DFT results

With r2SCAN+rVV10, we obtain for GdITe in No. 59 a nearest neighbours (Gd–I) of 3.06 Å and a nearest neighbours (Gd–Te) of 3.08 Å.
With r2SCAN, we obtain for MgAg3In in P21/c a nearest neighbours (Ag–Ag) of 2.72 Å, a nearest neighbours (Mg–Ag) of 2.82 Å and a nearest neighbours (Ag–In) of 2.88 Å.
With r2SCAN, we obtain for CuInScZn in No. 216 a nearest neighbours (Cu–In) of 2.80 Å, a nearest neighbours (Sc–Cu) of 2.80 Å and a nearest neighbours (Sc–Zn) of 2.80 Å.
Calculations on Al₂PTi₆ in No. 189 with r2SCAN yield a nearest neighbours (Ti–P) of 2.46 Å and a nearest neighbours (Ti–Al) of 2.70 Å.
Calculations on Au₇Cu₃ in No. 12 with r2SCAN yield a nearest neighbours (Cu–Au) of 2.68 Å.
With r2SCAN+rVV10, we obtain for AgCl₆Na₂Pb in No. 146 a nearest neighbours (Ag–Cl) of 2.62 Å, a nearest neighbours (Pb–Cl) of 2.74 Å and a nearest neighbours (Na–Cl) of 2.75 Å.
Calculations on Cl₅Gd₃O₆Si₂ in No. 12 with r2SCAN yield a nearest neighbours (Si–O) of 1.61 Å, a nearest neighbours (Gd–O) of 2.25 Å and a nearest neighbours (Gd–Cl) of 2.68 Å.
With r2SCAN, we obtain for PaOsPO in P4/nmm a nearest neighbours (Os–P) of 2.34 Å and a nearest neighbours (Pa–O) of 2.37 Å.